the Ir-Ag compound IrAg8 in I4/mmm was studied in r²SCAN, where its elastic shear modulus equals 34 GPa and its elastic modulus (E) equals 94 GPa.
Within r²SCAN, yttrium zirconium nitride (Y3Zr2N4) in C2/m is found to have an elastic shear modulus of 111 GPa and an elastic modulus (E) of 270 GPa.
ordered Sn0.25Ge0.5Si0.25 in I-42d was studied in r²SCAN, where its elastic shear modulus equals 48.7 GPa and its elastic modulus (E) equals 118 GPa.
Within r²SCAN, the Ca-Cu-In compound CaCu4In in F-43m is found to have an elastic shear modulus of 43 GPa and an elastic modulus (E) of 112 GPa.
Within r²SCAN, Ba2NbO3N in Cmcm is found to have an elastic shear modulus of 56 GPa and an elastic modulus (E) of 145 GPa.
Within r²SCAN+rVV10, silver bismuth telluride (Ag3BiTe4) in I-42m is found to have an elastic shear modulus of 8 GPa and an elastic modulus (E) of 23 GPa.
Within r²SCAN, GdCoC in P42/mmc is found to have an elastic shear modulus of 55 GPa and an elastic modulus (E) of 145 GPa.
cesium hafnium oxide (Cs2HfO3) in Cmcm was studied in r²SCAN, where its elastic shear modulus equals 21 GPa and its elastic modulus (E) equals 55 GPa.
Sb4S5Cl2 in Pnma was studied in r²SCAN+rVV10, where its elastic shear modulus equals 13 GPa and its elastic modulus (E) equals 32 GPa.
Within r²SCAN, calcium lutetium manganese silicide (CaLuMn4Si4) in P4/mmm is found to have an elastic shear modulus of 61 GPa and an elastic modulus (E) of 148 GPa.
the Sc-Fe-Al compound ScFeAl in Amm2 was studied in r²SCAN, where its elastic shear modulus equals 70 GPa and its elastic modulus (E) equals 170 GPa.
Within r²SCAN+U, ordered Ba0.2Sr0.8O in R-3m is found to have an elastic shear modulus of 54 GPa and an elastic modulus (E) of 134 GPa.
ZrMn2 in P63/mmc was studied in r²SCAN, where its elastic shear modulus equals 79 GPa and its elastic modulus (E) equals 182 GPa.
Within r²SCAN, Zn2TeS in I-42d is found to have an elastic shear modulus of 30 GPa and an elastic modulus (E) of 78 GPa.
Within r²SCAN, B20 RuSi is found to have an elastic shear modulus of 113.6 GPa and an elastic modulus (E) of 291 GPa.
Within r²SCAN, scandium titanium nitride (ScTi4N5) in Immm is found to have an elastic shear modulus of 193.8 GPa and an elastic modulus (E) of 472 GPa.
Within r²SCAN, hafnium molybdenum nitride (HfMoN) in P4/nmm is found to have an elastic shear modulus of 157 GPa and an elastic modulus (E) of 395 GPa.
titanium vanadium nitride (Ti4VN4) in I4/m was studied in r²SCAN, where its elastic shear modulus equals 155 GPa and its elastic modulus (E) equals 378 GPa.
Within r²SCAN+rVV10, NiH6C4O6 in P21/c is found to have an elastic shear modulus of 17 GPa and an elastic modulus (E) of 39 GPa.
Within r²SCAN, Sc3Co2Ge3 in Cmcm is found to have an elastic shear modulus of 73 GPa and an elastic modulus (E) of 181 GPa.
Within r²SCAN, TiGeSb in P4/nmm is found to have an elastic shear modulus of 85 GPa and an elastic modulus (E) of 202 GPa.
magnesium aluminum sulfide (Mg2Al2S5) in P-3m1 was studied in r²SCAN+rVV10, where its elastic shear modulus equals 27 GPa and its elastic modulus (E) equals 67 GPa.
CaGeF6 in R-3 was studied in r²SCAN, where its elastic shear modulus equals 18 GPa and its elastic modulus (E) equals 36 GPa.
Within r²SCAN+rVV10, MgZr(PO4)2·4H2O in P-1 is found to have an elastic shear modulus of 32 GPa and an elastic modulus (E) of 76 GPa.